Calculated properties

SrSc₄Zn₅(110) surface (P4/mmm, No. 123), 9.6 Å film by r2SCAN+SOC => density of states within about 0.2 eV of the Fermi level 0.931 states/eV per atom